- layered hexagonal (held flat) AlN with Mg on 37.5% of the cation sites and W on 12.5% of the cation sites, stress-free, one quasi-random Al24Mg18W6N48 cell: r²SCAN (remark: not checked against measurements; a structure wasn't relaxed in its final electronic state; a structure has almost no gap, so the k-mesh may be too coarse; sensitive to the k-mesh or electronic state) relative energy with respect to the wurtzite phase 26.7 meV per formula unit
- zinc blende Al0.75Sc0.25N with As on 2.08% of the anion sites, stress-free, one quasi-random Al36Sc12N47As cell: r²SCAN (remark: not checked against measurements) relative energy with respect to the wurtzite phase 99.8 meV per formula unit
- (Be, Ge)-codoped AlN in the rocksalt structure (25% and 25% of cation sites, respectively), zero stress, one Al24Be12Ge12N48 special quasirandom structure (SQS): DFT-LDA (remark: the same calculation in r2SCAN+rVV10 missed its lab check) relative energy with respect to the wurtzite phase 501.2 meV per formula unit
- NaCl-type Zn0.67Mg0.33O with Sr substituting 16.7% of the cations, zero stress, one Zn24Mg16Sr8O48 special quasirandom structure (SQS): r2SCAN+rVV10 (remark: this method missed its lab check) relative energy with respect to the wurtzite phase 35.1 meV per formula unit
- Al0.75Sc0.25N (rock salt, NaCl type) with 2.08% of the cation sites and 2.08% of the N sites left vacant as compensating vacancies, zero stress, one Al35Sc12N47 special quasirandom structure (SQS): DFT-LDA (remark: the same calculation in r2SCAN+rVV10 missed its lab check) relative energy with respect to the wurtzite phase 20.4 meV per formula unit
- layered hexagonal (held flat) BeO with Mg on 8.33% of the cation sites, stress-free, one quasi-random Be44Mg4O48 cell: r²SCAN (remark: not checked against measurements) relative energy with respect to the wurtzite phase 252.1 meV per formula unit
- layered hexagonal (held flat) ZnO with Na on 4.17% of the cation sites and Y on 4.17% of the cation sites, stress-free, one quasi-random Zn44Na2Y2O48 cell: GGA-PBEsol (remark: not checked against measurements) relative energy with respect to the wurtzite phase 97.5 meV per formula unit
- planar-constrained hexagonal h-GaN with 12.5% of the cations replaced by Li and 25% by Hf, zero stress, one Ga30Hf12Li6N48 special quasirandom structure (SQS): r²SCAN (remark: not checked against measurements) relative energy with respect to the wurtzite phase 154.6 meV per formula unit
- rs-Al0.75Sc0.25N doped with 2.08 cation% Hf and 2.08 anion% C, zero stress, one Al35Sc12HfCN47 special quasirandom structure (SQS): DFT-LDA (remark: the same calculation in r2SCAN+rVV10 missed its lab check) relative energy with respect to the wurtzite phase 49.2 meV per formula unit
- rock salt AlN with As on 4.17% of the anion sites, fully relaxed Al48N46As2 supercell: GGA-PBEsol (remark: the same calculation in r2SCAN+rVV10 missed its lab check) relative energy with respect to the wurtzite phase 329.5 meV per formula unit
- layered hexagonal (held flat) Al0.75Sc0.25N with Mg on 2.08% of the cation sites and Hf on 2.08% of the cation sites, stress-free, one quasi-random Al34Sc12HfMgN48 cell: GGA-PBEsol (remark: not checked against measurements) relative energy with respect to the wurtzite phase 65.4 meV per formula unit
- (Ca, Sn)-codoped AlN in the rocksalt structure (25% and 25% of cation sites, respectively), zero stress, one Al24Ca12Sn12N48 special quasirandom structure (SQS): GGA-PBEsol (remark: the same calculation in r2SCAN+rVV10 missed its lab check) relative energy with respect to the wurtzite phase 156.2 meV per formula unit
- sphalerite-structure AlN:(Sr,Hf) with 12.5 at.% Sr and 12.5 at.% Hf relative to all cations, zero stress, one Al36Sr6Hf6N48 special quasirandom structure (SQS): r2SCAN+rVV10 (remark: not checked against measurements) relative energy with respect to the wurtzite phase 74.5 meV per formula unit
- (Be, Si)-codoped AlN in the rocksalt structure (8.33% and 8.33% of cation sites, respectively), zero stress, one Al40Be4Si4N48 special quasirandom structure (SQS): DFT-LDA (remark: the same calculation in r2SCAN+rVV10 missed its lab check) relative energy with respect to the wurtzite phase 257.5 meV per formula unit
- planar-constrained hexagonal h-GaN with 12.5% of the cations replaced by Mg and 4.17% by W, zero stress, one Ga40Mg6W2N48 special quasirandom structure (SQS): DFT-LDA (remark: not checked against measurements) relative energy with respect to the wurtzite phase 324.2 meV per formula unit
- (Be, Sn)-codoped AlN in the rocksalt structure (12.5% and 12.5% of cation sites, respectively), zero stress, one Al36Be6Sn6N48 special quasirandom structure (SQS): r²SCAN (remark: the same calculation in r2SCAN+rVV10 missed its lab check) relative energy with respect to the wurtzite phase 421.5 meV per formula unit
- planar-constrained hexagonal h-GaN with 12.5% of the cations replaced by Be and 12.5% by Ti, zero stress, one Ga36Be6Ti6N48 special quasirandom structure (SQS): GGA-PBEsol (remark: not checked against measurements) relative energy with respect to the wurtzite phase 316.8 meV per formula unit
- (Li, Si)-codoped GaN in the rocksalt structure (4.17% and 8.33% of cation sites, respectively), zero stress, one Ga42Si4Li2N48 special quasirandom structure (SQS): r2SCAN+rVV10 (remark: this method missed its lab check) relative energy with respect to the wurtzite phase 824.9 meV per formula unit
- flat-constrained layered hexagonal AlN with 8.33% P substitution on the anion sublattice, fully relaxed Al48P4N44 supercell: GGA-PBEsol (remark: not checked against measurements) relative energy with respect to the wurtzite phase 316.6 meV per formula unit
- (Zn, Ti)-codoped Al0.75Sc0.25N in the rocksalt structure (8.33% and 8.33% of cation sites, respectively), zero stress, one Al28Sc12Ti4Zn4N48 special quasirandom structure (SQS): GGA-PBEsol (remark: the same calculation in r2SCAN+rVV10 missed its lab check) relative energy with respect to the wurtzite phase 37.9 meV per formula unit
- planar-constrained hexagonal h-AlN with 4.17% of the cations replaced by Ga and 4.17% by Lu, zero stress, one Al44Ga2Lu2N48 special quasirandom structure (SQS): r2SCAN+rVV10 (remark: not checked against measurements) relative energy with respect to the wurtzite phase 227.0 meV per formula unit
- planar-constrained hexagonal h-AlN with 12.5% of the cations replaced by Ga and 12.5% by Lu, zero stress, one Al36Ga6Lu6N48 special quasirandom structure (SQS): DFT-LDA (remark: not checked against measurements) relative energy with respect to the wurtzite phase 192.1 meV per formula unit
- planar-constrained hexagonal h-AlN with 8.33% of the cations replaced by In and 8.33% by Lu, zero stress, one Al40In4Lu4N48 special quasirandom structure (SQS): GGA-PBEsol (remark: not checked against measurements) relative energy with respect to the wurtzite phase 216.3 meV per formula unit
- planar-constrained hexagonal h-Al0.67Sc0.33N with 8.33% of the cations replaced by Zn and 8.33% by Hf, zero stress, one Al24Sc16Hf4Zn4N48 special quasirandom structure (SQS): DFT-LDA (remark: not checked against measurements) relative energy with respect to the wurtzite phase 12.1 meV per formula unit